DFT results

| formula | space group | system | method | remark | result |
|---|---|---|---|---|---|
| ZrRuMnAl | F-43m | -0.8% uniaxial strain along [001] | PBEsol+DMFT | - | largest lasting magnetic moment of any d shell in the paramagnetic regime 2.217 Bohr magnetons; largest instantaneous d-shell magnetic moment 2.726 Bohr magnetons |
| Cd4HgS4Te | Cm | (001) biaxial strain, ε = +0.8% | DFT-PBEsol | - | total energy per atom referenced to zero strain 0.535 meV/atom; average in-plane stress (tensile positive) 0.475 GPa |
| Cu4ZnHgSn2Se6Te2 | Cm | uniaxial strain ∥ [010]: -3% | optPBE-vdW | - | mean atomic volume 26.3 Å³ per atom |
| Y8Te3 | C2/m | (100) biaxial strain, ε = +2% | DFT-r2SCAN | - | distance from yttrium to the furthest atom in its first coordination sphere 4.189 Å; out-of-plane strain normal to (100) -1.355 % |
| LaZnGe2 | P2_1/m | - | SevenNet-0 (machine-learned potential) | - | lowest zone-center optical phonon frequency (negative if imaginary) 26.72 1/cm |
| Nb2Os3Sn2 | R3m | - | DFT-PBEsol | - | threshold energy for strong absorption (10 per micrometer) 1.198 eV; reflectance at 589 nm 56.67 %; n at 589 nm 5.765; Im(ñ) at 589 nm 2.731; n at 193 nm 1.554; Im(ñ) at 193 nm 2.466 |
| PdCoNiAuIn6 | Pm | +1.5% biaxial strain in the (001) plane | DFT (LDA) | - | D(E) averaged from about 0.2 eV below to about 0.2 eV above EF 0.367 states/eV per atom |
| Ba2MgAgAl4 | C2/m | uniaxial strain ∥ [010]: +1.6% | DFT-PBEsol | doubtful | total energy per atom referenced to zero strain 1.435 meV/atom |
| Rb2CuCrCl6 | P-3m1 | FM configuration | mBEEF | - | net magnetization 0.30 μB/atom |
| BaBiCuS3 | Cmcm | - | WC | doubtful: it includes the strain energy of another functional's geometry | enthalpy of formation -0.98 eV/atom |
| Hf2TiMoN2 | Amm2 | - | PET-OMat-S (machine-learned potential) | - | mean atomic volume 13.9 Å³ per atom |
| ScSb3Se4Te2 | Cm | uniaxial strain ∥ [010]: -1% | revPBE0 | - | computed band-gap energy 1.54 eV |